Computed values

PBEsol+SOC gives chromium-site cadmium in Rb2CrH5 (P4/mmm) (1/4 substitution) (remark: not the ground state) a net spin magnetization integrated over the cell of 9.999 Bohr magnetons, a maximum spin magnetic moment on a single atom of 2.898 Bohr magnetons and a maximum on-site orbital magnetic moment (absolute value) of 0.018 Bohr magnetons.

SCAN+rVV10 predicts that a neutral oxygen monovacancy (site 12 of 12) in MoO3 (P1) (32-atom host supercell) (remark: doubtful) has a net spin magnetization integrated over the cell of 0.375 Bohr magnetons and a maximum spin magnetic moment on a single atom of 0.109 Bohr magnetons.

DFT-PBEsol gives carbon-site aluminum in CSiO4 (P21) (1/4 substitution) a net spin magnetization integrated over the cell of 1 Bohr magnetons and a maximum spin magnetic moment on a single atom of 0.150 Bohr magnetons.

DFT-HSE06 gives phosphorus-site sulfur (site 2 of 5) in In6AlP5Sb2 (R3m) (5% S doping) (remark: doubtful) a net spin magnetization integrated over the cell of 0.004 Bohr magnetons and a maximum spin magnetic moment on a single atom of 0.001 Bohr magnetons.

DFT-r2SCAN predicts that a neutral interstitial xenon atom in RaMnTeO6 (P312) (27-atom host supercell) has a net spin magnetization integrated over the cell of 9 Bohr magnetons and a maximum spin magnetic moment on a single atom of 2.601 Bohr magnetons.

DFT-r2SCAN gives silicon-site rhodium (site 3 of 3) in HP2-SiS2 (1/12 substitution) a net spin magnetization integrated over the cell of 1 Bohr magnetons and a maximum spin magnetic moment on a single atom of 0.461 Bohr magnetons.

r²SCAN+D3(BJ) predicts that sulfur-site phosphorus (next to 2 Cu and 1 V) in RbCu2VS4 (Ama2) (1/16 substitution) has a net spin magnetization integrated over the cell of 1 Bohr magnetons.

DFT-r2SCAN gives a neutral B vacancy in AlBN2 (P-4m2) (32-atom cell) (remark: doubtful: the cell, or its vacuum, may be too small for this result) a net spin magnetization integrated over the cell of 0.999 Bohr magnetons and a maximum spin magnetic moment on a single atom of 0.355 Bohr magnetons.

rVV10 predicts that selenium-site bismuth (next to 3 Mo) in NbMoS3Se (Cm) (1/6 substitution) (remark: doubtful: two programs disagree under rVV10) has a net spin magnetization integrated over the cell of 0.000 Bohr magnetons.

DFT-r2SCAN gives tin-site manganese in ilmenite-type CaSnO3 (1/6 substitution) a net spin magnetization integrated over the cell of 3 Bohr magnetons and a maximum spin magnetic moment on a single atom of 2.718 Bohr magnetons.

PBEsol+SOC gives aluminum-site mercury in CoAl2S4 (I41/amd) (1/8 substitution) (remark: not the ground state; doubtful: the moment doesn't fit the electron count, so bands are partly filled on this k-mesh) a net spin magnetization integrated over the cell of 11.4 Bohr magnetons, a maximum spin magnetic moment on a single atom of 2.184 Bohr magnetons and a maximum on-site orbital magnetic moment (absolute value) of 0.173 Bohr magnetons.

DFT (LDA) predicts that indium-site lead (site 1 of 2) in ZnIn2MnO6 (R3) (1/8 substitution) has a net spin magnetization integrated over the cell of 11 Bohr magnetons and a maximum spin magnetic moment on a single atom of 2.890 Bohr magnetons.

DFT (LDA) predicts that a neutral Rb vacancy (site 1 of 3) in FrRb3Te2 (P-4m2) (24-atom cell) (remark: doubtful: the moment doesn't fit the electron count, so bands are partly filled on this k-mesh) has a net spin magnetization integrated over the cell of 0.751 Bohr magnetons and a maximum spin magnetic moment on a single atom of 0.065 Bohr magnetons.

DFT-r2SCAN gives titanium-site iridium in cubic SrTiO3 (Pm-3m) (1/8 substitution) a net spin magnetization integrated over the cell of 1 Bohr magnetons and a maximum spin magnetic moment on a single atom of 0.518 Bohr magnetons.

r²SCAN+rVV10 gives Ti substituting for Lu (7-fold site) in Lu3TaO7 (C2221) (1 in 12) a net spin magnetization integrated over the cell of 1 Bohr magnetons and a maximum spin magnetic moment on a single atom of 0.691 Bohr magnetons.

DFT-r2SCAN gives iron-site niobium (site 2 of 2) in beta-FeSi2 (1/16 substitution) a net spin magnetization integrated over the cell of 1 Bohr magnetons and a maximum spin magnetic moment on a single atom of 0.631 Bohr magnetons.